First-principles data

orthorhombic PtIr₇ (space group Fmm2, orthorhombic) (+1.5% [001] uniaxial strain) was studied in GFN1-xTB (tight binding), where its strain energy Es equals 2.812 meV per atom and its σ (uniaxial, tension positive) equals 3.303 GPa.